r²SCAN gives hexagonal CrTiB₄ (P6/mmm) a density of states within about 0.4 eV of the Fermi energy of 0.328 states/eV per atom, a spin polarisation in the vicinity of the Fermi level of 58.51 % and a maximum atom-resolved spin moment of 2.269 μ_B.
r²SCAN predicts that a molybdenum-for-tungsten substitution (Mo_W) in orthorhombic WNbCN (Pmma) (12.5% Mo doping) has a lattice parameter along the a axis of 5.540 angstrom, a b lattice parameter of 2.964 angstrom, a lattice parameter c of 5.125 angstrom, an average bond length at the dopant site (6 nearest neighbors) of 2.218 angstrom and a ΔV_atom/V_atom of -0.029 %.
GGA-PBEsol gives the (101̄0) wurtzite boron phosphide surface (t_film = 11.0 Å) a calculated energy band gap of 0.45 eV. When bulk BP (F-43m) is measured, the band gap is 2.02 eV.
GGA-PBE predicts that D022 TiAl3 (I4/mmm) has a density of states within about 0.2 eV of the Fermi energy of 0.446 states/eV per atom and a mean carrier speed at the Fermi energy of 4.546 10⁵ m/s.
MACE-MPA-0 (machine-learned potential) gives Zn substituting for Tl in Li4La2TlIn (R-3m) (1 in 4) an energy of substitution of 1.26 eV.
HSEsol gives a neutral Sb interstitial in Al4Sb3P (P-43m) (32-atom cell) a maximum atom-resolved spin moment of 0.118 μ_B.
MACE-MPA-0 (machine-learned potential) gives a neutral lanthanum-on-barium antisite (La_Ba) in monoclinic TaLaBa₂O₆ (C2/m) (30-site supercell, all Δμ = 0 relative to the elemental phases) an E_form of -0.37 eV.
r²SCAN predicts that cubic Si₄Sn₃Ge (P4̄3m) has a density of states within about 0.4 eV of the Fermi energy of 0.019 states/eV per atom.